Computed values

compound  space group  case  method  remark  surface energy [J/m²]
ZnCN2  R-3m  (11-20) surface, 9.7 Å film  PET-MAD-S 1.6+D3(BJ) (machine-learned potential)  -  0.6
rhombohedral Zn5S2SeTe2  R3m  (11-20)-oriented surface, slab thickness = 6.0 Å  GGA-PBEsol  -  0.3
rhombohedral HfTiV2N4  R3m  (11-20)-oriented surface, slab thickness = 7.5 Å  r²SCAN  -  2.4
Sc6Sb3AsSe2  C2/m  (010) surface, 17.7 Å film  r2SCAN+D3(BJ)  -  1.2
orthorhombic K2S3  Cmc21  (100)-oriented surface, slab thickness = 10.8 Å  GGA-PBEsol  -  0.3
monoclinic RbAgHgTe2  C2/m  (100)-oriented surface, slab thickness = 13.7 Å  r2SCAN+SOC  doubtful: it includes the strain energy of another functional's geometry  0.2
YIr4Ga6  I-42m  (001) surface, 13.8 Å film  r2SCAN+SOC  doubtful: it includes the strain energy of another functional's geometry  1.8
tetragonal SrSeO4  I41/a  (001)-oriented surface, slab thickness = 9.1 Å  DFT-LDA  doubtful: it includes the strain energy of another functional's geometry  0.7